DFT results

## NbZnPt₂ in #123
GGA-PBEsol results
lowest zone-center optical phonon frequency (negative if imaginary): 52.98 cm-1

## SrCa₂In₂As₄ in #12
HISS results
computed minimum vertical band gap: 1.444 eV

## WIr in Cmmm, on the lattice of VIr
MS0 results
N(E) within ~0.2 eV of E_F: 0.755 states/eV per atom
average band velocity magnitude at E_F: 3.947 10⁵ m/s

## MnRh₄ in #87
GGA-PBEsol results
remark: not the ground state; without LO-TO splitting
top zone-centre optical mode: 236 cm-1

## HfSn₂Te₆ in #148, under 2 GPa pressure
r²SCAN+D3(BJ)-ATM results
computed energy gap: 0.00 eV

## HfCuPtPd in #47
SevenNet-l3i5 (machine-learned potential) results
lowest zone-center optical phonon frequency (negative if imaginary): 81.20 cm-1

## CuGaSnTe4 in I-4
MACE-MPA-0 (machine-learned potential) results
lowest zone-center optical phonon frequency (negative if imaginary): 52.95 cm-1

## Al₄SbAsBi₂ in #82
WC results
atomic volume: 29.1 Å3/atom